First-principles data

compound  symmetry  case  theory  remark  result
ZrTa₂W  P4/mmm, #123  -  PET-OMat-S (machine-learned potential)  -  volume 18.9 Å³/atom
YNiLiSi2  I-4m2  -  HSE  -  calculated band gap 0.00 eV
Pb₂HgSnSe₄  P2/m, #10  -  GGA-PBEsol  -  lowest optical phonon at the zone centre (negative if imaginary) 28.58 cm⁻¹
SrCaAsBr  R3m, #160  -  r²SCAN  -  calculated band gap 1.79 eV
LiCaCoH₆  F4̄3m, #216  -  MACE-MPA-0 (machine-learned potential)  -  shear modulus (Hill average) 28.68 GPa; Young's modulus (Hill average) 72.55 GPa; elastic constant C11 99.43 GPa; elastic constant C12 27.45 GPa; elastic constant C44 24.62 GPa; Poisson's ratio (Hill average) 0.265
Hf₃Mg₂  R3̄m, #166  -  PBEsol+SOC  -  density of states within about 0.2 eV of the Fermi level 1.275 states/eV per atom
HfSeTe  P3m1, #156  +3% biaxial strain in the (0001) plane  SCAN+rVV10  -  energy relative to the unstrained cell 14.74 meV/atom; mean in-plane stress, positive in tension 2.992 GPa
ordered MnSb₀.₂As₀.₈  Immm, #71  -  r²SCAN  -  formation energy -0.35 eV/atom
Sc₂IrCu  Fm3̄m, #225  +2.4% biaxial strain in the (110) plane  r²SCAN  -  volume 17.1 Å³/atom
HgSb₂Se₂Cl₂  C2/m, #12  +0.8% biaxial strain in the (001) plane  evGW@r²SCAN  -  calculated band gap 1.80 eV
Ga₇P₃As₂Sb₂  R3m, #160  +2.4% shear strain between [11-20] and [0001]  HISS  -  calculated band gap 0.68 eV
ZrWN  Imma, #74  -  r²SCAN  -  formation energy -0.72 eV/atom
ordered KBa₀.₅Sr₀.₅I₃  R3, #146  -  PET-MAD-S 1.6 (machine-learned potential)  -  elastic constant C44 6.47 GPa; Poisson's ratio (Hill average) 0.351; longitudinal speed of sound in a polycrystal 2.314 km/s; transverse speed of sound in a polycrystal 1.110 km/s; elastic Debye temperature 100.7 K
Ta₃MoGeP₃  Amm2, #38  -  PET-OMAD-S (machine-learned potential)  -  lowest optical phonon at the zone centre (negative if imaginary) 93.86 cm⁻¹
K₂CoF₂Br₂  C2/m, #12  +2% biaxial strain in the (001) plane, other dimensions held  CHGNet 0.3.0 (machine-learned potential)  without LO-TO splitting  highest zone-center phonon 373 cm-1
Rb₂LiAlF₆  Fm3̄m, #225  -  HSE06+BSE  -  binding energy of the lowest direct exciton 1.623 eV; refractive index at 589 nm with excitons 1.516
WVSiGe  Pmm2  -  GGA-PBEsol  -  bulk modulus 195 GPa
Sr₂PtH₄  I4/mmm, #139  -  GGA-PBEsol  -  lowest optical phonon at the zone centre (negative if imaginary) 86.03 cm⁻¹; long-wavelength refractive index (mean over directions) 3.161
ordered RuOI₀.₅Br₁.₅  P1, #1  -  HSE  -  density of states within about 0.2 eV of the Fermi level 0.251 states/eV per atom
Ta₄Ni₃  P6/mmm, #191  -  GGA-PBEsol  -  calculated band gap 0.00 eV
Cd₃S₂Se  Immm, #71  -  HSE  doubtful  calculated smallest direct gap 0.839 eV
ordered Hf₁.₅Zr₀.₅MoN₃  P6̄m2, #187  -  MACE-MPA-0 (machine-learned potential)  -  formation energy -1.20 eV/atom
CsAgH₂I₄  I422, #97  -  GGA-PBEsol  -  electron effective mass 0.20 m_e
SrMgIn₂  Fm3̄m, #225  -  optPBE-vdW  -  lowest optical phonon at the zone centre (negative if imaginary) 72.52 cm⁻¹